DFT results

Task: estimate the r2SCAN result for an O atom (bonded to 1 In, 1 Ga and 2 Zn; 3.87 Å from the defect) at interstitial H (charge -1; as H on metal; nearest metals Ga at 1.7 Å, Ga at 2.0 Å, Zn at 2.9 Å, Ga at 2.9 Å and Ga at 3.4 Å) in amorphous InGaZnO4 of low density (5.53 g/cm³) (remark: not checked against measurements; a learned potential made the glass; usually not the lowest form at this charge; includes a lasting rearrangement of the glass; without the cell's charged background, about 0.2 eV higher per unit of positive charge; with the core hole its sign may differ).
Answer: initial-state O 1s binding-energy shift (relative to its element's mean in the defect-free film) 0.17 eV and initial-state O 1s binding-energy shift (relative to the same atom without the defect) -0.17 eV